Simulation summary

Q: What does r2SCAN give for layered perovskite Na<sub>2</sub>La<sub>2</sub>Ti<sub>3</sub>O<sub>10</sub>?
A: The density is 4.94 g/cm³, the E<sub>hull</sub> (compound itself excluded from the hull) is 3 meV per atom and the E<sub>coh</sub> per atom is 6.38 eV atom⁻¹.